We ran PET-MAD-S 1.6+D3(BJ) (machine-learned potential) on Sr₂TiSnO₆ (strontium titanium tin oxide) [Fm3̄m, #225] ((110) plane strained biaxially by +1%, remaining dimensions unchanged) and found that its strain energy per atom is 3.197 meV atom⁻¹ and its average in-plane stress (tensile positive) is 3.977 GPa.
When rutile SnO2 [P42/mnm] (at 6 GPa) is calculated with HSE06@PBE, the computed E_gap is 3.34 eV. Measurements on SnO2 (rutile, P42/mnm) at ambient pressure find a band gap of 3.7 eV.
We ran PBE on PrLa₃Co₈P₈ (praseodymium lanthanum cobalt phosphide) [P4/mmm, #123] and found that its cell volume per atom is 15.9 Å3/atom.
When PtPdSi₂ (platinum palladium silicide) [Pmc2₁, #26] (+3% isotropic strain within the (001) plane) is calculated with PBEsol, the distance from Pt to its farthest first-shell neighbor is 2.996 angstrom and the perpendicular strain ε⊥ along the (001) normal is -2.415 %.
We ran SevenNet-0 (machine-learned potential) on Ga2AsBi [P-4m2] (-1.5% biaxial strain in the (110) plane) and found that its cell volume per atom is 28.0 Å3/atom.
We ran MEAM (force field) on L10 NiPd and found that its cell volume per atom is 13.1 Å3/atom.
When CuAl2-type In₂Cu is calculated with rev-vdW-DF2, the computed E_gap is 0.00 eV.
When TiReS₄ (titanium rhenium sulfide) [P6̄m2, #187] (cell parameters taken from WReS₄) is calculated with PBE+D3(BJ), the net magnetization is 0.08 μB/atom.